[r2SCAN+rVV10] (2×1)-reconstructed Si(100) surface with each dimer atom capped by a single H, band of the umbrella of CH3 bonded to O (mixed with the antisymmetric deformation of CH3 bonded to C; antisymmetric deformation of CH3 bonded to O; one mode per cell) at the reacting site after the step Si-H* + Hf(MeCp)2Me(OMe) → Si-Hf(MeCp)2(OMe)* + CH4, in-plane cell area of 1.2 nm² (remark: the product may have lower forms): ν̃_harm = 1461 1/cm
[RPBE at r2SCAN's lattice] B3 aluminum arsenide, nearest-neighbor V_As–H_i pair, charge 0, C2v symmetry, local vibrational mode: the highest of 7, an asymmetric Al-H-Al stretch (remark: the cell may be too small; may depend on the cell's size and k-points; rough, as the stretch pulls hard on its neighbours): ν_harm = 1162 1/cm
[HSE06 at r2SCAN's lattice] 4H-SiC (space group P63mc), Al on Si's site next to interstitial C, 4H polytype, charge +3, Cs symmetry, local vibrational mode: the 3rd highest of 7 found about its light atoms (remark: further local modes may be missing; may lie within the host's longitudinal optical band): ν_harm = 983 1/cm
[rev-vdW-DF2] bare (10-10) surface of AlN, band of the rock of CH3 bonded to N (the higher in wavenumber of 2 such; 4 modes per cell) at the reacting site after the step Hf(NMe2)4 → Hf(NMe2)3* + NMe2*, in-plane cell area of 0.9 nm² (remark: the product may have lower forms): intensity-weighted ⟨ν̃_harm⟩ = 1224 1/cm
[rev-vdW-DF2] α-cristobalite SiO2(101) with a single-silanol density of 4.9 nm⁻², band of the Si-O stretch of O bonded to Hf and Si (mixed with the Hf-O stretch of O bonded to Hf and Si; one mode per cell) at the reacting site after the step O-Hf(C5H5)(NMe2)(OH)* + H2O → O-Hf(C5H5)(OH)2* + HNMe2 (earlier: HfCp(NMe2)3 binds at O-H and loses NMe2 as HNMe2, then H2O replaces the grafted group's NMe2 with OH, releasing HNMe2), in-plane cell area of 1.6 nm² (remark: such values missed their lab check in r2SCAN+rVV10; the product may have lower forms): ν̃_harm = 1027 1/cm
[DFT-PBEsol] clean (110) surface of molybdenum, band of the Al-C stretch of CH3 bonded to Al (one mode per cell) at the reacting site after the step AlHMe2 → AlMe2* + H*, in-plane cell area of 1.1 nm² (remark: such values missed their lab check in r2SCAN+rVV10; the product may have lower forms): ν̃_harm = 633 1/cm
[DFT-r2SCAN] monoclinic hafnium dioxide (space group P21/c), nearest-neighbor Si_Hf–Cu_i pair, charge 0, C1 symmetry, local vibrational mode: the highest of 2 (remark: its lab check passed, but had no case like this): ν_harm = 943 1/cm, harmonic LVM frequency ω with ³⁰Si instead of ²⁸Si as the defect Si atom = 934 1/cm
[r2SCAN+rVV10] β-Si3N4(10-10) with 4.5 NH2/nm² and 4.5 NH/nm², band of the symmetric N-H stretch of weakly hydrogen-bonded NH2 bonded to Si (one mode per cell) at the reacting site after the step N-H* + HfCl4 → N-HfCl3* + HCl, in-plane cell area of 1.3 nm² (remark: such values missed their lab check in r2SCAN+rVV10; the product may have lower forms): ν̃_harm = 3430 1/cm, harmonic vibrational frequency upon H-to-D isotopic substitution = 2481 1/cm
[HSE06 at r2SCAN's lattice] zinc-blende ZnSe (space group F-43m), N on Se's site next to a vacancy of Se, charge -1, Cs symmetry, local vibrational mode: the 2nd highest of 4 (remark: the structure may be metastable in r2SCAN): harmonic wavenumber for a supercell of 64 lattice sites with single-k-point sampling = 542 1/cm
[DFT-HSE06] 2H-tungsten disulphide, nearest-neighbor V_W–H_i pair, 2H polytype, at the measured lattice, charge 0, Cs symmetry, local vibrational mode: the 2nd highest of 3, a bend or wag of H across its bond to S: ν_harm = 714 1/cm
[HSE06 at r2SCAN's lattice] C (space group Fd-3m), Mg on C's site next to interstitial C, charge -2, C1 but nearly Cs symmetry, local vibrational mode: the 2nd highest of 2 found about its light atoms, mostly of atoms other than the defect's C (remark: the defect has a further local mode, which wasn't calculated): ν_harm = 1482 1/cm
[RPBE at r2SCAN's lattice] HfZrO4 (space group Pc), Si on Hf's site next to Ta on Hf's site, polar orthorhombic phase, Hf and Zr in alternate (001) planes, charge +1, C1 symmetry, local vibrational mode: the 2nd highest of 3, mostly of atoms other than the defect's Si (remark: its lab check passed, but had no case like this): ν_harm = 837 1/cm